Calculated properties

Cd2K2SSeTe in Cm, No. 8 | DFT-PBEsol | polycrystalline shear modulus in the Voigt-Reuss-Hill approximation 8.29 GPa | modulus of elasticity (Hill average) 21.86 GPa | maximum zone-centre vibrational frequency of the computational cell 328.1 1/cm | enthalpy of mixing ΔH_mix from the C2/m end members K2Cd2STe2 and K2Cd2SSe2 5.129 meV/atom | VRH Poisson's ratio 0.319 | isotropic aggregate V_P 2.733 km s⁻¹
Ag2LaO5Pr in Cm, No. 8 | SevenNet-0 (machine-learned potential) | polycrystalline shear modulus in the Voigt-Reuss-Hill approximation 30.78 GPa | modulus of elasticity (Hill average) 81.71 GPa | maximum zone-centre vibrational frequency of the computational cell 470.6 1/cm | VRH Poisson's ratio 0.327 | isotropic aggregate V_P 4.186 km s⁻¹ | polycrystalline shear wave velocity 2.121 km s⁻¹
Al4In2P3Sb3 in P3m1, No. 156 | DFT (LDA) | polycrystalline shear modulus in the Voigt-Reuss-Hill approximation 31.12 GPa | modulus of elasticity (Hill average) 79.86 GPa | C11 105.4 GPa | C12 41.35 GPa | C13 33.35 GPa
ZrTi3Ni4Ge4 in P-43m | PBE0 | polycrystalline shear modulus in the Voigt-Reuss-Hill approximation 94.51 GPa | modulus of elasticity (Hill average) 237.3 GPa | maximum zone-centre vibrational frequency of the computational cell 298.0 1/cm | enthalpy of mixing ΔH_mix from the F-43m end members TiNiGe and ZrNiGe 18.09 meV/atom | VRH Poisson's ratio 0.256 | isotropic aggregate V_P 6.442 km s⁻¹
Cl6GeKV in P312, No. 149 | PET-OMat-S (machine-learned potential) | polycrystalline shear modulus in the Voigt-Reuss-Hill approximation 6.06 GPa | modulus of elasticity (Hill average) 16.17 GPa | C11 33.17 GPa | C12 21.28 GPa | C13 9.77 GPa | C33 15.76 GPa
Br6InSnY in P312, No. 149 | PET-OMAD-S (machine-learned potential) | polycrystalline shear modulus in the Voigt-Reuss-Hill approximation 4.15 GPa | modulus of elasticity (Hill average) 11.38 GPa | C11 26.82 GPa | C12 18.81 GPa | C13 11.05 GPa | C33 13.59 GPa
C2N5Ti7 in C2/m, No. 12 | SevenNet-0 (machine-learned potential) | polycrystalline shear modulus in the Voigt-Reuss-Hill approximation 153.5 GPa | modulus of elasticity (Hill average) 390.6 GPa | VRH Poisson's ratio 0.273
TiGe2 in P21/m | PET-OMat-S (machine-learned potential) | polycrystalline shear modulus in the Voigt-Reuss-Hill approximation 58.47 GPa | modulus of elasticity (Hill average) 146.9 GPa | VRH Poisson's ratio 0.257 | isotropic aggregate V_P 5.232 km s⁻¹ | polycrystalline shear wave velocity 2.994 km s⁻¹ | Debye temperature from elastic constants 389.9 K
Mo3Ta2Ti in P4/mmm, No. 123 | EAM (force field) | polycrystalline shear modulus in the Voigt-Reuss-Hill approximation 86.16 GPa | modulus of elasticity (Hill average) 226.7 GPa | C11 298.1 GPa | C12 160.1 GPa | C13 158.1 GPa | C33 295.2 GPa
ordered Ga0.75Al0.25P0.5As0.5 in Fmm2, No. 42 | DFT (r2SCAN) | polycrystalline shear modulus in the Voigt-Reuss-Hill approximation 51.30 GPa | modulus of elasticity (Hill average) 127.1 GPa | VRH Poisson's ratio 0.239 | estimated Vickers hardness (empirical correlation) 7.747 GPa | isotropic aggregate V_P 5.879 km s⁻¹ | polycrystalline shear wave velocity 3.444 km s⁻¹
CoFeIn2Ti4 in P-1, No. 2 | PET-OMat-S (machine-learned potential) | polycrystalline shear modulus in the Voigt-Reuss-Hill approximation 35.38 GPa | modulus of elasticity (Hill average) 94.66 GPa | maximum zone-centre vibrational frequency of the computational cell 286.9 1/cm | enthalpy of mixing ΔH_mix from the C2/m end members Ti2CoIn and Ti2FeIn 4.404 meV/atom | VRH Poisson's ratio 0.338 | isotropic aggregate V_P 4.683 km s⁻¹
CoFe5Mn3 in Imm2, No. 44 | MEAM (force field) | polycrystalline shear modulus in the Voigt-Reuss-Hill approximation 69.29 GPa | modulus of elasticity (Hill average) 181.8 GPa | maximum zone-centre vibrational frequency of the computational cell 271.8 1/cm | VRH Poisson's ratio 0.312 | isotropic aggregate V_P 5.684 km s⁻¹ | polycrystalline shear wave velocity 2.970 km s⁻¹
Al2PdPt8 in C2/m, No. 12 | PET-OMat-S (machine-learned potential) | polycrystalline shear modulus in the Voigt-Reuss-Hill approximation 58.34 GPa | modulus of elasticity (Hill average) 160.2 GPa | VRH Poisson's ratio 0.373 | isotropic aggregate V_P 4.112 km s⁻¹ | polycrystalline shear wave velocity 1.850 km s⁻¹ | Debye temperature from elastic constants 250.5 K
Mg3ZnC4N8 in R-3m | DFT-PBEsol | polycrystalline shear modulus in the Voigt-Reuss-Hill approximation 27.43 GPa | modulus of elasticity (Hill average) 75.80 GPa | C11 148.2 GPa | C12 51.60 GPa | C13 66.48 GPa | C33 387.9 GPa
NbO10V3 in Pm, No. 6 | PET-OMAD-S+D3(BJ) (machine-learned potential) | polycrystalline shear modulus in the Voigt-Reuss-Hill approximation 39.03 GPa | modulus of elasticity (Hill average) 103.9 GPa | maximum zone-centre vibrational frequency of the computational cell 988.4 1/cm | VRH Poisson's ratio 0.331 | isotropic aggregate V_P 6.304 km s⁻¹ | polycrystalline shear wave velocity 3.167 km s⁻¹
Fe6GeGa in P-6m2 | SevenNet-0 (machine-learned potential) | polycrystalline shear modulus in the Voigt-Reuss-Hill approximation 38.22 GPa | modulus of elasticity (Hill average) 102.9 GPa | maximum zone-centre vibrational frequency of the computational cell 236.6 1/cm | VRH Poisson's ratio 0.346 | isotropic aggregate V_P 4.445 km s⁻¹ | polycrystalline shear wave velocity 2.156 km s⁻¹
H6K2Pd in Fm-3m, No. 225 | DFT-PBEsol | polycrystalline shear modulus in the Voigt-Reuss-Hill approximation 9.21 GPa | modulus of elasticity (Hill average) 23.41 GPa | C11 28.90 GPa | C12 11.10 GPa | C44 9.43 GPa | VRH Poisson's ratio 0.271
Ga2RhSr6 in P-62m, No. 189 | PET-OMAD-S (machine-learned potential) | polycrystalline shear modulus in the Voigt-Reuss-Hill approximation 11.49 GPa | modulus of elasticity (Hill average) 29.86 GPa | C11 34.27 GPa | C12 17.29 GPa | C13 20.86 GPa | C33 38.29 GPa
Al3CoGaRuSc3 in P-6, No. 174 | MACE-MPA-0 (machine-learned potential) | polycrystalline shear modulus in the Voigt-Reuss-Hill approximation 57.44 GPa | modulus of elasticity (Hill average) 146.1 GPa | C11 184.8 GPa | C12 71.72 GPa | C13 79.73 GPa | C33 136.0 GPa
La2YLu3O9 in P3m1 | DFT-PBEsol | polycrystalline shear modulus in the Voigt-Reuss-Hill approximation 36.04 GPa | modulus of elasticity (Hill average) 99.75 GPa | C11 230.8 GPa | C12 155.3 GPa
AlCdInO4 in Imma, No. 74 | DFT-PBEsol | polycrystalline shear modulus in the Voigt-Reuss-Hill approximation 59.21 GPa | modulus of elasticity (Hill average) 157.6 GPa | maximum zone-centre vibrational frequency of the computational cell 647.6 1/cm | enthalpy of mixing ΔH_mix from the Fd-3m end members CdIn2O4 and CdAl2O4 31.70 meV/atom | VRH Poisson's ratio 0.331 | isotropic aggregate V_P 6.124 km s⁻¹
Bi2Hf2PdRu in I-42d, No. 122 | PET-OMat-S (machine-learned potential) | polycrystalline shear modulus in the Voigt-Reuss-Hill approximation 46.03 GPa | modulus of elasticity (Hill average) 121.7 GPa | C11 172.6 GPa | C12 84.40 GPa | C13 82.88 GPa | C33 177.7 GPa
Al7GaN4P4 in P1 | PET-MAD-S 1.6 (machine-learned potential) | polycrystalline shear modulus in the Voigt-Reuss-Hill approximation 76.44 GPa | modulus of elasticity (Hill average) 191.4 GPa | maximum zone-centre vibrational frequency of the computational cell 658.7 1/cm | enthalpy of mixing ΔH_mix from the Cm end members Ga2NP and Al2NP 17.95 meV/atom | VRH Poisson's ratio 0.252 | estimated Vickers hardness (empirical correlation) 11.54 GPa
ordered Ga0.125Al0.875P0.5As0.5 in Cm, No. 8 | PET-MAD-S 1.6+D3(BJ) (machine-learned potential) | polycrystalline shear modulus in the Voigt-Reuss-Hill approximation 43.98 GPa | modulus of elasticity (Hill average) 110.5 GPa | VRH Poisson's ratio 0.256 | estimated Vickers hardness (empirical correlation) 6.640 GPa